First-principles data

α-cristobalite SiO2(101) with 4.9 F per nm², ligand transfer F* + AlCl2(CH3) → Cl* + AlFCl(CH3), which hands Cl to a top Si atom (originally bonded to 3 O and 1 F), 1.63 nm² cell; transition-state theory on ωB97M-V//r2SCAN+rVV10 with a CCSD(T) cluster correction (remark: r2SCAN+rVV10 missed its lab check on barriers; a higher saddle may lie on the way; the products lie above the transition state); log10 of the reaction rate per free site (s⁻¹) from the gas at 1 Torr and 150 °C -5.0; log10 of the reaction rate per free site (s⁻¹) from the gas at 1 Torr and 250 °C -4.0; log10 of the reaction rate per free site (s⁻¹) from the gas at 1 Torr and 350 °C -3.4; log10 of the surface reaction rate constant in s⁻¹ at 150 °C, from the adsorbed state 0.3; log10 of the surface reaction rate constant in s⁻¹ at 250 °C, from the adsorbed state 2.5; log10 of the surface reaction rate constant in s⁻¹ at 350 °C, from the adsorbed state 4.0
Si(100)-(2×1) surface with every surface dimer terminated by one H per atom, etch step (*Si)2(*SiH)SiH + H2O(g) → (*Si)2SiH(OH) + *SiH2 (H2O breaking the Si-Si dimer bond), surface area of 1.18 nm² per cell; transition-state theory on ωB97M-V//r2SCAN+rVV10 (remark: r2SCAN+rVV10 missed its lab check on barriers); log10 of the reaction rate per free site (s⁻¹) from the gas at 1 Torr and 25 °C -18.0; log10 of the reaction rate per free site (s⁻¹) from the gas at 1 Torr and 250 °C -9.1; log10 of the reaction rate per free site (s⁻¹) from the gas at 1 Torr and 600 °C -4.3; log10 of the surface reaction rate constant in s⁻¹ at 25 °C, from the adsorbed state -12.4; log10 of the surface reaction rate constant in s⁻¹ at 250 °C, from the adsorbed state -2.1
Si(001)-(2×1):Cl, reaction SiH4(g) + Cl* → SiH3* + HCl(g) (exchange with a surface group; the two bonds swap partners) at a surface Ge atom next to Ge, A = 2.36 nm² per surface cell; transition-state theory on rev-vdW-DF2//r2SCAN+rVV10 (remark: not checked against measurements; other bonds change too); log10 of the reaction rate per free site in s⁻¹ from the gas at 1 Torr and 400 °C -7.4; log10 of the reaction rate per free site in s⁻¹ from the gas at 1 Torr and 600 °C -4.9; log10 of the reaction rate per free site in s⁻¹ from the gas at 1 Torr and 800 °C -3.3; log10 of the reaction rate per free site in s⁻¹ from the gas at 1 Torr and 1000 °C -2.2